crystal, system, theory, remark, N 1s core-electron binding energy (CEBE) from EF on a scale anchored to one measured line [eV], XPS chemical shift of N 1s from the substrate component [eV]
bare TiN(100) surface, "N atom (in C2H6N; bonded to 2 C, and to Ti of the surface) of reacted Sn(NMe2)4 (split into C6H18N3Sn (on Ti) and C2H6N (on Ti)), 0.86 nm⁻² coverage", PBEsol ΔSCF on r2SCAN+rVV10 geometries, "its lab check passed, but had no case like this; other products may be lower", 397.89, 0.45